Computed values

When Au substituting for Pd (next to 10 Pd and 2 V) in VPd8 (I4/mmm) (1 in 24) is calculated with MACE-MPA-0 (machine-learned potential), the substitutional energy is 0.0 eV.
We ran AM05 on substitutional arsenic on the sulfur site in CsCu$_{3}$S$_{2}$ (P-3m1) (1 out of 12) (remark: doubtful: it includes the strain energy of another functional's geometry) and found that its substitutional energy is 2.1 eV.
When Ga substituting for Si (site 1 of 4) in HfW2TiSi4 (Pm) (1 in 16) is calculated with DFT (r2SCAN), the substitutional energy is 0.8 eV.
When substitutional sulfur on the oxygen site in CaMn$_{3}$V$_{4}$O$_{12}$ (Im-3) (1 out of 24) is calculated with r²SCAN+rVV10, the substitutional energy is 4.2 eV.